First-principles data

Within rVV10, a sheet of ZrSn2Se6 (P-31m) (1 layer) is found to have a CBM depth below vacuum of 6.01 eV.
Within PET-OMat-S (machine-learned potential), the (110) tetragonal Ti$_2$Ga$_3$ surface (P4/m) (d$_{slab}$ = 4.4 Å) is found to have a specific surface energy of 1.79 J/m2.
monoclinic Te$_6$AsP$_7$ (Pm) was studied in LDA (remark: doubtful: it includes the strain energy of another functional's geometry), where its E$_{form}$ equals 0.15 eV/atom.
Within TASK, tetragonal AuNi$_5$Te$_8$ (I$\bar{4}$m2) is found to have a N(E) within ~0.4 eV of E$_F$ of 0.572 states/eV per atom.
Within r2SCAN+D3(BJ)-ATM, neutral antisite gallium on the indium sublattice (GaIn) (site 1 of 3) in monoclinic In$_3$Ga$_3$SeTe$_5$ (Cm) (36-atom cell, μ$_i$ = μ$_i$(pure element)) is found to have an E$_f$ of 0.06 eV.
rhombohedral Ga$_4$AlP$_5$ (R3m) was studied in LDA, where its calculated width of the largest electronic gap close to E$_F$ equals 1.453 eV and its calculated E$_{gap}$ (HOMO-LUMO) equals 1.453 eV.
Within r²SCAN, a neutral Ti vacancy in Mg2ZrTiN4 (P2/m) (48-atom cell, from the pure elements) is found to have an E$_f$ of 11.10 eV.
tetragonal Ca$_3$Cu$_2$O$_4$Br$_2$ (I4/mmm) was studied in r2SCAN+D3(BJ)-ATM, where its N(E) within ~0.4 eV of E$_F$ equals 0.141 states/eV per atom.